Within DFT (r2SCAN), B diffusion within the Σ5 symmetric tilt grain boundary with (310) boundary plane and [001] tilt axis in fcc Rh (remark: this method missed its lab check) is found to have a segregation energy from its most stable site in bulk Rh (negative if bound) of -1.08 eV.